First-principles data

orthorhombic BeFrPO4 in Pnma was studied in r2SCAN, where its average Bader volume of Fr equals 36.8 Å³, its average Bader volume of Be equals 1.4 Å³, its average Bader volume of P equals 2.6 Å³ and its average Bader volume of O equals 15.3 Å³.
Within r2SCAN, cubic Rh2NiS4 in Fd-3m is found to have an average Bader volume of Ni of 12.9 Å³, an average Bader volume of Rh of 13.5 Å³ and an average Bader volume of S of 18.4 Å³.
Within r2SCAN, orthorhombic Ni6Sr3As2P4 in Immm is found to have an average Bader volume of Sr of 18.2 Å³, an average Bader volume of Ni of 12.6 Å³, an average Bader volume of As of 22.9 Å³ and an average Bader volume of P of 20.9 Å³.
orthorhombic CeCs2Br5 in Pnma was studied in r2SCAN+U, where its average Bader volume of Cs equals 39.3 Å³, its average Bader volume of Ce equals 21.3 Å³ and its average Bader volume of Br equals 42.0 Å³.
monoclinic Mn8O13F3 in Pm was studied in r2SCAN+U, where its average Bader volume of Mn equals 7.1 Å³, its average Bader volume of O equals 11.5 Å³ and its average Bader volume of F equals 11.4 Å³.
monoclinic ZnN4H8Cl2 in C2/m was studied in r2SCAN+rVV10, where its average Bader volume of Zn equals 9.8 Å³, its average Bader volume of N equals 11.1 Å³, its average Bader volume of H equals 3.1 Å³ and its average Bader volume of Cl equals 29.3 Å³.
tetragonal SnIrNiMg in I-4m2 was studied in r2SCAN, where its average Bader volume of Mg equals 5.1 Å³, its average Bader volume of Ni equals 14.4 Å³, its average Bader volume of Ir equals 24.0 Å³ and its average Bader volume of Sn equals 17.2 Å³.
monoclinic AuLiI4 in P2_1/c was studied in r2SCAN+rVV10, where its average Bader volume of Li equals 4.2 Å³, its average Bader volume of Au equals 22.7 Å³ and its average Bader volume of I equals 43.1 Å³.
Ti3MoRh2 in P4/mmm was studied in r2SCAN, where its average Bader volume of Ti equals 9.8 Å³, its average Bader volume of Mo equals 19.9 Å³ and its average Bader volume of Rh equals 20.4 Å³.
tetragonal Au4Pt2Ba in I4/mmm was studied in r2SCAN, where its average Bader volume of Ba equals 21.4 Å³, its average Bader volume of Pt equals 19.2 Å³ and its average Bader volume of Au equals 19.7 Å³.
Within r2SCAN, Zr4Cu2In5 in P2/m is found to have an average Bader volume of Zr of 16.8 Å³, an average Bader volume of Cu of 17.1 Å³ and an average Bader volume of In of 24.7 Å³.
orthorhombic sodium azanide was studied in r2SCAN, where its average Bader volume of Na equals 9.8 Å³, its average Bader volume of N equals 23.3 Å³ and its average Bader volume of H equals 5.9 Å³.
hexagonal NbSnSe2 in P6_3/mmc was studied in r2SCAN, where its average Bader volume of Sn equals 30.0 Å³, its average Bader volume of Nb equals 14.2 Å³ and its average Bader volume of Se equals 25.3 Å³.
Within r2SCAN, monoclinic NbYSrRaO6 in C2/c is found to have an average Bader volume of Ra of 24.6 Å³, an average Bader volume of Sr of 17.6 Å³, an average Bader volume of Y of 12.0 Å³, an average Bader volume of Nb of 8.8 Å³ and an average Bader volume of O of 14.3 Å³.
Within r2SCAN, hexagonal Re5Er12C15 in P-62m is found to have an average Bader volume of Er of 14.8 Å³, an average Bader volume of Re of 20.7 Å³ and an average Bader volume of C of 14.0 Å³.
Within r2SCAN, AgBi2IrO6 in R3 is found to have an average Bader volume of Ag of 18.4 Å³, an average Bader volume of Bi of 17.7 Å³, an average Bader volume of Ir of 12.2 Å³ and an average Bader volume of O of 12.7 Å³.
tetragonal Zn2Pt3 in P4/mmm was studied in r2SCAN, where its average Bader volume of Pt equals 17.3 Å³ and its average Bader volume of Zn equals 10.0 Å³.
orthorhombic In11Ba28 in Imm2 was studied in r2SCAN, where its average Bader volume of Ba equals 38.9 Å³ and its average Bader volume of In equals 68.4 Å³.
Within r2SCAN, La(CN2)Cl in P21/m is found to have an average Bader volume of La of 19.1 Å³, an average Bader volume of C of 5.7 Å³, an average Bader volume of N of 15.1 Å³ and an average Bader volume of Cl of 25.3 Å³.
ZnSb in Imm2 was studied in r2SCAN+rVV10, where its average Bader volume of Zn equals 17.8 Å³ and its average Bader volume of Sb equals 32.9 Å³.
Within r2SCAN, Nb5Fe4Si4 in I4/m is found to have an average Bader volume of Nb of 15.0 Å³, an average Bader volume of Fe of 12.0 Å³ and an average Bader volume of Si of 16.1 Å³.
orthorhombic SnPd5Y6 in Cmmm was studied in r2SCAN, where its average Bader volume of Y equals 15.9 Å³, its average Bader volume of Pd equals 28.2 Å³ and its average Bader volume of Sn equals 31.7 Å³.
cubic SnAs2 in Pa-3 was studied in r2SCAN+rVV10, where its average Bader volume of Sn equals 20.3 Å³ and its average Bader volume of As equals 25.6 Å³.
orthorhombic Ga9Co3Tb2 in Cmcm was studied in r2SCAN, where its average Bader volume of Tb equals 16.3 Å³, its average Bader volume of Co equals 14.2 Å³ and its average Bader volume of Ga equals 15.6 Å³.